Crystal & Symmetry & Functional & E$_{form}$ [eV/atom] \\
\hline
W$_{3}$SiN$_{6}$ & P$\bar{3}$m1 & r2SCAN & -0.6 \\